{"compound": "amorphous carbon-doped silicon oxide (SiCOH) with a methyl/Si molar ratio of two thirds (represented by Si27C18O45H54)", "system": "one H2O molecule, at one cell's lowest site, centred 2.92 Å from the nearest atom of the undisturbed glass, closest contact H to O 2.07 Å", "method": "PBE0-D3(BJ) on r2SCAN+rVV10 geometries", "remark": "not checked against measurements; the glass is a bond-switching model", "insertion energy (from the gas phase, negative when bound) [eV]": -0.39}
{"compound": "Ta4N3", "space_group": "I4/mmm, #139", "system": "Mo_i, an ordered alloy", "method": "optB86b-vdW on r2SCAN geometries", "remark": "not checked against measurements", "impurity formation energy of Mo with μ_Mo = E_bulk(Mo) [eV]": 8.00}
{"compound": "TaN", "space_group": "P-62m, #189", "system": "Cl_i, most stable site, Cl taken from HCl with release of H2", "method": "RPBE on rescaled r2SCAN geometries", "remark": "not checked against measurements; the small cell strains the interstitial, raising its energy", "heat of solution without zero-point correction [eV]": 7.72, "ZPE-corrected solution energy (ZPE from r2SCAN) [eV]": 7.75}
{"compound": "MoN", "space_group": "Pnma", "system": "Ru on N's site", "method": "PBEsol on r2SCAN geometries", "remark": "not checked against measurements; the perfect host can distort, which makes this less sure", "heat of solution of ruthenium (references: bulk Ru, N2) [eV]": 7.17}